Boltzmann equation in r2SCAN+U gives CuTi$_2$O$_2$(PO$_4$)$_2$ (P2$_1$/c, No. 14) (remark: without scattering by spins) a ratio of maximum to minimum directional lattice thermal conductivity at room temperature from the Boltzmann transport equation with r2SCAN+U of 1.26, a r2SCAN+U BTE phonon thermal conductivity κ$_{ph}$ in the direction of poorest heat conduction at room temperature of 3.17 W/m·K, an orientation-averaged phonon thermal conductivity at room temperature from r²SCAN+U Boltzmann transport calculations of 3.64 W/m·K and a r2SCAN+U direction-averaged lattice thermal conductivity κ$_L$ for 50 nm grains at room temperature of 2.7 W/m·K.

Boltzmann equation in r2SCAN+U gives Y$_3$CoO$_6$ (Cmc2$_1$, No. 36) (remark: without scattering by spins) a ratio of maximum to minimum directional lattice thermal conductivity at room temperature from the Boltzmann transport equation with r2SCAN+U of 1.73, a r2SCAN+U BTE phonon thermal conductivity κ$_{ph}$ in the direction of poorest heat conduction at room temperature of 2.96 W/m·K and a r2SCAN+U direction-averaged lattice thermal conductivity κ$_L$ at room temperature of 3.78 W/m·K.

Boltzmann equation in r2SCAN+U gives Fe2TiO5 (Cmcm) (remark: without scattering by spins) a ratio of maximum to minimum directional lattice thermal conductivity at room temperature from the Boltzmann transport equation with r2SCAN+U of 1.38, a r2SCAN+U BTE phonon thermal conductivity κ$_{ph}$ in the direction of poorest heat conduction at room temperature of 8.12 W/m·K and a r2SCAN+U direction-averaged lattice thermal conductivity κ$_L$ at room temperature of 9.43 W/m·K.

Boltzmann equation in r2SCAN+U predicts that NbV3O8 (Cm) (remark: without scattering by spins) has a ratio of maximum to minimum directional lattice thermal conductivity at room temperature from the Boltzmann transport equation with r2SCAN+U of 1.65, a r2SCAN+U BTE phonon thermal conductivity κ$_{ph}$ in the direction of poorest heat conduction at room temperature of 5.22 W/m·K and a r2SCAN+U direction-averaged lattice thermal conductivity κ$_L$ at room temperature of 6.48 W/m·K.

Boltzmann equation in r2SCAN+U predicts that Cu(IO$_3$)$_2$ (P2$_1$, No. 4) (remark: without scattering by spins) has a ratio of maximum to minimum directional lattice thermal conductivity at room temperature from the Boltzmann transport equation with r2SCAN+U of 1.83, a r2SCAN+U BTE phonon thermal conductivity κ$_{ph}$ in the direction of poorest heat conduction at room temperature of 1.18 W/m·K, an orientation-averaged phonon thermal conductivity at room temperature from r²SCAN+U Boltzmann transport calculations of 1.60 W/m·K and a r2SCAN+U direction-averaged lattice thermal conductivity κ$_L$ for 50 nm grains at room temperature of 1.2 W/m·K.

Boltzmann equation in r2SCAN+U gives Na$_3$Fe(PO$_4$)$_2$ (C2/c, No. 15) (remark: without scattering by spins) a ratio of maximum to minimum directional lattice thermal conductivity at room temperature from the Boltzmann transport equation with r2SCAN+U of 1.39, a r2SCAN+U BTE phonon thermal conductivity κ$_{ph}$ in the direction of poorest heat conduction at room temperature of 1.53 W/m·K and a r2SCAN+U direction-averaged lattice thermal conductivity κ$_L$ at room temperature of 1.85 W/m·K.

Boltzmann equation in r2SCAN+U predicts that MgFeCrO$_4$ (Imma, No. 74) (remark: without scattering by spins) has a ratio of maximum to minimum directional lattice thermal conductivity at room temperature from the Boltzmann transport equation with r2SCAN+U of 1.11, a r2SCAN+U BTE phonon thermal conductivity κ$_{ph}$ in the direction of poorest heat conduction at room temperature of 30.73 W/m·K and a r2SCAN+U direction-averaged lattice thermal conductivity κ$_L$ at room temperature of 32.11 W/m·K.

Boltzmann equation in r2SCAN+U gives Mn$_5$Cr$_4$O$_{12}$ (P$\bar{1}$, No. 2) (remark: without scattering by spins) a ratio of maximum to minimum directional lattice thermal conductivity at room temperature from the Boltzmann transport equation with r2SCAN+U of 1.14, a r2SCAN+U BTE phonon thermal conductivity κ$_{ph}$ in the direction of poorest heat conduction at room temperature of 14.36 W/m·K and a r2SCAN+U direction-averaged lattice thermal conductivity κ$_L$ at room temperature of 15.4 W/m·K.

Boltzmann equation in r2SCAN+U predicts that MoP$_2$O$_7$ (C2, No. 5) (remark: without scattering by spins) has a ratio of maximum to minimum directional lattice thermal conductivity at room temperature from the Boltzmann transport equation with r2SCAN+U of 2.51, a r2SCAN+U BTE phonon thermal conductivity κ$_{ph}$ in the direction of poorest heat conduction at room temperature of 4.43 W/m·K and a r2SCAN+U direction-averaged lattice thermal conductivity κ$_L$ at room temperature of 7.90 W/m·K.

Boltzmann equation in r2SCAN+U predicts that Mn5O8 (C2/m) (remark: without scattering by spins) has a ratio of maximum to minimum directional lattice thermal conductivity at room temperature from the Boltzmann transport equation with r2SCAN+U of 1.72, a r2SCAN+U BTE phonon thermal conductivity κ$_{ph}$ in the direction of poorest heat conduction at room temperature of 9.59 W/m·K and a r2SCAN+U direction-averaged lattice thermal conductivity κ$_L$ at room temperature of 13.73 W/m·K.

Boltzmann equation in r2SCAN+U gives CrSbO$_4$ (Cmmm, No. 65) (remark: without scattering by spins) a ratio of maximum to minimum directional lattice thermal conductivity at room temperature from the Boltzmann transport equation with r2SCAN+U of 2.18, a r2SCAN+U BTE phonon thermal conductivity κ$_{ph}$ in the direction of poorest heat conduction at room temperature of 34.77 W/m·K, an orientation-averaged phonon thermal conductivity at room temperature from r²SCAN+U Boltzmann transport calculations of 52.07 W/m·K and a r2SCAN+U direction-averaged lattice thermal conductivity κ$_L$ for 20 nm grains at room temperature of 12.85 W/m·K.

Boltzmann equation in r2SCAN+U gives Ni$_2$GeO$_4$ (Fd$\bar{3}$m, No. 227) (remark: without scattering by spins) a ratio of maximum to minimum directional lattice thermal conductivity at room temperature from the Boltzmann transport equation with r2SCAN+U of 1.00, a r2SCAN+U BTE phonon thermal conductivity κ$_{ph}$ in the direction of poorest heat conduction at room temperature of 37.15 W/m·K, an orientation-averaged phonon thermal conductivity at room temperature from r²SCAN+U Boltzmann transport calculations of 37.15 W/m·K and a r2SCAN+U direction-averaged lattice thermal conductivity κ$_L$ for 50 nm grains at room temperature of 11.7 W/m·K.

Boltzmann equation in r2SCAN+U predicts that Dy2MgReO6 (P21/c) (temperature: 300) has a ratio of maximum to minimum directional lattice thermal conductivity at room temperature from the Boltzmann transport equation with r2SCAN+U of 1.14, a r2SCAN+U average phonon linewidth-to-frequency ratio at room temperature of 2.2 % and a fraction of the lattice thermal conductivity from wave-like tunneling at room temperature in r2SCAN with a Hubbard U correction of 7.19 %.

Boltzmann equation in r2SCAN+U gives ZrVO$_3$ (R3c, No. 161) (remark: without scattering by spins) a ratio of maximum to minimum directional lattice thermal conductivity at room temperature from the Boltzmann transport equation with r2SCAN+U of 1.33, a r2SCAN+U BTE phonon thermal conductivity κ$_{ph}$ in the direction of poorest heat conduction at room temperature of 14.76 W/m·K and a r2SCAN+U direction-averaged lattice thermal conductivity κ$_L$ at room temperature of 16.4 W/m·K.

Boltzmann equation in r2SCAN+U predicts that NiV2O6 (P-1) (remark: without scattering by spins) has a ratio of maximum to minimum directional lattice thermal conductivity at room temperature from the Boltzmann transport equation with r2SCAN+U of 1.47, a r2SCAN+U BTE phonon thermal conductivity κ$_{ph}$ in the direction of poorest heat conduction at room temperature of 4.65 W/m·K and a r2SCAN+U direction-averaged lattice thermal conductivity κ$_L$ at room temperature of 5.79 W/m·K.

Boltzmann equation in r2SCAN+U predicts that zircon-type GdVO$_4$ (remark: without scattering by spins) has a ratio of maximum to minimum directional lattice thermal conductivity at room temperature from the Boltzmann transport equation with r2SCAN+U of 1.23, a r2SCAN+U BTE phonon thermal conductivity κ$_{ph}$ in the direction of poorest heat conduction at room temperature of 7.47 W/m·K, an orientation-averaged phonon thermal conductivity at room temperature from r²SCAN+U Boltzmann transport calculations of 8.04 W/m·K and a r2SCAN+U direction-averaged lattice thermal conductivity κ$_L$ for 20 nm grains at room temperature of 3.4 W/m·K. In the lab, it shows a thermal conductivity of 9.5 W/(m K) (single crystal, along c, undoped, approximate literature average).